Simulation summary

Formula, Case, Functional, Remark, Result
"3C-SiC:In (F-43m, 1.56% of C sites, [In] = 7.6×10²⁰ cm⁻³)", "non-SOC calculation, ordered array of neutral impurities, host at its undoped r2SCAN lattice constants", r²SCAN, not checked against measurements, calculated mean energy of the second-lowest majority-spin impurity band in the gap (above the valence band edge) 1.46 eV; calculated bottom of the second-lowest majority-spin impurity band in the gap (above the valence band edge) 1.30 eV; calculated top of the second-lowest majority-spin impurity band in the gap (above the valence band edge) 1.63 eV; filling of the second-lowest majority-spin impurity band in the gap 100 %; share on In of the second-lowest majority-spin impurity band in the gap 31 %; weight of the second-lowest majority-spin in-gap impurity band on the atoms neighboring In 24 %
GaCl₂⁺ + H + 2e⁻ channel in electron ionization of gaseous GaHCl₂, -, ωB97M-V//ωB97X-D3(BJ), not checked against measurements, thermochemical threshold at 0 K 11.40 eV
"CF₂ on the Si(100)-(2×1):H surface, one H on every dimer atom", "non-dissociative adsorption, θ = 0.85 nm⁻²", CCSD(T)-corrected RPA+rSE//r2SCAN+rVV10, "not checked against measurements; at best metastable, as a reacted form is lower in r2SCAN+rVV10", Ead (negative values indicate attraction to the surface) -0.15 eV
an isolated pair of neutral Co and Bi atoms, "lowest electronic state found, relative to the separate atoms", scalar-relativistic ωB97M-V, "not checked against measurements; lacks spin-orbit coupling, which matters here", interaction energy at a separation of 1 Å 196.1 eV; interaction energy at a separation of 1.1 Å 126.0 eV; interaction energy at a separation of 1.2 Å 80.44 eV; interaction energy at a separation of 1.3 Å 51.94 eV; interaction energy at a separation of 1.4 Å 34.07 eV; interaction energy at a separation of 1.5 Å 21.80 eV